Calculated properties

We ran r2SCAN meta-GGA on TlCr2V3S8 in #8 and found that its mass density is 4.64 g/cm³.
When C3H4SeS in #2 is calculated with r2SCAN+rVV10, the mass density is 2.08 g/cm³, the energy above the lowest-energy combination of other phases is 298 meV/atom and the atomisation energy per atom is 4.10 eV per atom.
We ran r2SCAN meta-GGA on LuPb in Pm-3m and found that its mass density is 11.71 g/cm³, its energy above the lowest-energy combination of other phases is 180 meV/atom, its atomisation energy per atom is 3.91 eV per atom and its Fermi-level density of states is 0.74 per eV per atom.
When MoSbF8 in #12 is calculated with r2SCAN+U, the mass density is 4.58 g/cm³.
When CsLiCd3O4 in #6 (non-spin-polarized) is calculated with r2SCAN meta-GGA, the mass density is 6.04 g/cm³ and the atomisation energy per atom is 3.20 eV per atom.
When YCr2Si2C in #123 is calculated with r2SCAN meta-GGA, the mass density is 5.20 g/cm³, the atomisation energy per atom is 5.13 eV per atom and the Fermi-level density of states is 0.43 per eV per atom.
When BaLaRu2O6 in #155 is calculated with r2SCAN meta-GGA, the mass density is 7.51 g/cm³, the atomisation energy per atom is 5.74 eV per atom and the Fermi-level density of states is 0.392 per eV per atom.
When PbBe2Ge2O7 in #31 is calculated with r2SCAN meta-GGA, the mass density is 5.72 g/cm³ and the atomisation energy per atom is 5.30 eV per atom.
When Li3SrTaO5 in P-1 is calculated with r2SCAN meta-GGA, the mass density is 5.21 g/cm³, the energy above the lowest-energy combination of other phases is 87 meV/atom and the atomisation energy per atom is 5.57 eV per atom.
When CoFe2HfO6 in #146 is calculated with r2SCAN+U, the mass density is 6.82 g/cm³ and the energy above the lowest-energy combination of other phases is 70 meV/atom.
When Mg2HgF6 in #31 is calculated with r2SCAN meta-GGA, the mass density is 5.56 g/cm³, the energy above the lowest-energy combination of other phases is 38 meV/atom and the atomisation energy per atom is 4.07 eV per atom.
We ran r2SCAN meta-GGA on USc2Hf2Pt5 in Cmcm and found that its mass density is 14.20 g/cm³, its energy above the lowest-energy combination of other phases is 13 meV/atom, its atomisation energy per atom is 6.64 eV per atom and its Fermi-level density of states is 0.71 per eV per atom.
When K2Mn5Cl12 in #10 is calculated with r2SCAN+U+rVV10, the mass density is 2.42 g/cm³.
We ran GGA-PBE on SrSiH6 in #15 and found that its mass density is 2.56 g/cm³, its energy above the lowest-energy combination of other phases is -2 meV/atom and its atomisation energy per atom is 2.68 eV per atom.
We ran r2SCAN meta-GGA on scheelite-type CaZnF4 and found that its mass density is 3.97 g/cm³, its energy above the lowest-energy combination of other phases is 13 meV/atom and its atomisation energy per atom is 4.56 eV per atom.
We ran r2SCAN+rVV10 on K2Cd3Cl8 in #166 and found that its mass density is 3.14 g/cm³, its energy above the lowest-energy combination of other phases is 27 meV/atom and its atomisation energy per atom is 2.96 eV per atom.